Calculated properties

r²SCAN+rVV10 gives C18H22N2O4 (P-1) an enthalpy of formation of -0.26 eV atom⁻¹.